Task: estimate the DFT (r2SCAN) result for a Ga atom (bonded to 4 O; 3.98 Å from the defect) at an O vacancy holding one H (charge +1; as H on metal; the missing O was bonded to 1 In, 1 Ga and 1 Zn; nearest metals Zn at 1.9 Å, In at 2.1 Å, Ga at 2.7 Å, Zn at 3.4 Å and Zn at 3.4 Å) in amorphous InGaZnO4 of low density (5.53 g/cm³) (remark: such values missed their lab check; a learned potential made the glass; includes a lasting rearrangement of the glass).
Answer: C_Q(⁷¹Ga) 17.3 MHz and quadrupolar asymmetry parameter ηQ 0.65

Task: estimate the HSE06 on r2SCAN geometries result for a Ga atom (bonded to 5 O; 2.16 Å from the defect) at an O vacancy holding one H (charge -1; as H on metal; the missing O was bonded to 3 Ga; nearest metals Ga at 1.7 Å, Ga at 1.9 Å, Ga at 2.2 Å, Ga at 2.7 Å and Ga at 3.2 Å) in amorphous form of Ga2O3 (remark: such values missed their lab check; a learned potential made the glass; metals trap two of the electrons, and in HSE06 such forms are almost never as stable as charge +1).
Answer: C_Q(⁷¹Ga) -18.1 MHz